{"formula": "Al2Co2Ni2CuAg", "sg": "Cmmm", "xc": "HSE06", "remark": "doubtful", "AlCoNiCu–AlCoNiAg mixing energy (Pmmm endmembers as reference) [meV/atom]": 8.165}